Simulation summary

At the r2SCAN level, zirconium hafnium sulfide (ZrHfS₄) (R3̄m, #166) shows an E_form of -1.5 eV per atom.

According to PBEsol, Ag₆CSe (P6̄m2, #187) has an E_form of 0.7 eV per atom.

At the r2SCAN level, Y8O8STe3 (P4/mmm) (remark: doubtful: it includes the strain energy of another functional's geometry) shows an E_form of -3.3 eV per atom.

According to SevenNet-l3i5 (machine-learned potential), TlBiOSe (P4/mmm) has an E_form of -0.2 eV per atom.

According to PBEsol, iridium platinum oxide (IrPtO₄) (P3̄m1, #164) (remark: doubtful: it includes the strain energy of another functional's geometry) has an E_form of -0.6 eV per atom.

According to LDA, NbSiCSn (P3m1, #156) (remark: doubtful: it includes the strain energy of another functional's geometry) has an E_form of 0.8 eV per atom.

At the rSCAN level, titanium vanadium oxide (TiV₃O₈) (P2/m, #10) (remark: doubtful: it includes the strain energy of another functional's geometry) shows an E_form of -2.8 eV per atom.

According to PET-MAD-S 1.6 (machine-learned potential), GaB5N4Sb2 (Amm2) (remark: doubtful: it includes the strain energy of another functional's geometry) has an E_form of 0.2 eV per atom.

At the WC level, hafnium titanium nitride (Hf₂Ti₅N₇) (C2/m, #12) (C2/m-ordered, unlike-pair fraction 52%) (remark: doubtful: it includes the strain energy of another functional's geometry) shows an E_form of -1.9 eV per atom.

According to PBE, the Fe-Pt-Ni compound Fe₇Pt₄Ni₃ (Pm, #6) (remark: doubtful: it includes the strain energy of another functional's geometry) has an E_form of -0.2 eV per atom.

According to r2SCAN, the Ir-Co compound IrCo₃ (R3̄m, #166) (remark: doubtful: it includes the strain energy of another functional's geometry) has an E_form of 0.0 eV per atom.

At the r2SCAN level, hafnium zirconium oxide (HfZr₃O₈) (P4̄m2, #115) (remark: doubtful: it includes the strain energy of another functional's geometry) shows an E_form of -3.7 eV per atom.

According to revTPSS, titanium vanadium niobium silicide (TiV₂NbSi₈) (Pmm2, #25) (remark: doubtful: it includes the strain energy of another functional's geometry) has an E_form of -0.5 eV per atom.

At the rev-vdW-DF2 level, silver lead tin sulfide (Ag₂PbSnS₅) (P3m1, #156) shows an E_form of -0.3 eV per atom.

According to revTPSS, GeSe (P6₃mc, #186) (remark: doubtful: it includes the strain energy of another functional's geometry) has an E_form of -0.1 eV per atom. In experiments on GeSe (Pnma), the formation enthalpy is -50.3 kJ/mol (298.15 K, fluorine combustion calorimetry).

At the PBE+U level, Ba₃CoGe₅O₁₄ (P321, #150) shows an E_form of -2.5 eV per atom.

At the LDA level, WMo3S8 (Pmm2) (remark: doubtful: it includes the strain energy of another functional's geometry) shows an E_form of -1.1 eV per atom.

At the vdW-DF-C09 level, tantalum niobium vanadium oxide (TaNbV₂O₁₀) (Pm, #6) (remark: doubtful: it includes the strain energy of another functional's geometry) shows an E_form of -2.7 eV per atom.

At the r2SCAN level, Fe2Co2PdNi3 (Pmm2) (remark: doubtful: it includes the strain energy of another functional's geometry) shows an E_form of -0.1 eV per atom.

According to PET-OMat-S (machine-learned potential), hafnium molybdenum titanium nitride (HfMoTiN₃) (Imm2, #44) has an E_form of -1.3 eV per atom.

According to PET-MAD-S 1.6 (machine-learned potential), TaW₂SiGe₅ (Cm, #8) has an E_form of 0.0 eV per atom.

According to PBE, Cs₂Cd₃N₂Se (P6/mmm, #191) has an E_form of 0.1 eV per atom.

According to PBE, magnesium copper oxide (MgCu₃O₄) (P4̄3m, #215) has an E_form of -0.9 eV per atom.

At the PBEsol level, LiBSiSe₄ (I4̄, #82) shows an E_form of -0.5 eV per atom.

According to PBEsol, B1 CdO has an E_form of -1.1 eV per atom. When it is measured, the formation enthalpy is -258.2 kJ/mol (monteponite).

According to MACE-MPA-0 (machine-learned potential), molybdenum vanadium tin sulfide (MoVSn₂S₈) (C2/m, #12) has an E_form of -0.5 eV per atom.

According to PBEsol, Pb6SSe5 (P2/m) (remark: doubtful: it includes the strain energy of another functional's geometry) has an E_form of -0.5 eV per atom.

At the PBEsol level, 2H-CuAlO₂ (P6₃/mmc, #194) shows an E_form of -2.1 eV per atom.

According to LDA, In8Se5S3 (P3m1) (remark: doubtful: it includes the strain energy of another functional's geometry) has an E_form of -0.5 eV per atom.

At the PET-OMAD-S (machine-learned potential) level, Al₂B₃N₅ (R3m, #160) shows an E_form of -1.1 eV per atom.

According to PBEsol, Zn₆O₄SeS (P3̄m1, #164) has an E_form of -0.9 eV per atom.

According to r2SCAN, rammelsbergite (NiAs2) (Pnnm) (remark: doubtful: it includes the strain energy of another functional's geometry) has an E_form of -0.3 eV per atom.